First-principles data

crystal  space group  theory  heat of formation [eV atom⁻¹]
Ti<sub>3</sub>V<sub>3</sub>Al<sub>2</sub>C<sub>4</sub>  No. 156  SevenNet-l3i5 (machine-learned potential)  -0.7